DFT results

1. V3Ga2N (P4132, cubic): r²SCAN+rVV10 mean linear thermal expansion coefficient at 300 K within the full quasi-harmonic approximation (r2SCAN) 8.9 ppm/K, degree of cancellation of the positive thermal expansivity contribution by negative-γ phonon modes at T = 300 K (r2SCAN meta-GGA) 0.00 %